{"formula": "MgZnGeSe₂S₂", "sg": "C2", "xc": "HSE06", "remark": "doubtful: it includes the strain energy of another functional's geometry", "formation energy referenced to the I4̄ phases of MgZnGeS₄ and MgZnGeSe₄ [meV atom⁻¹]": 6.033}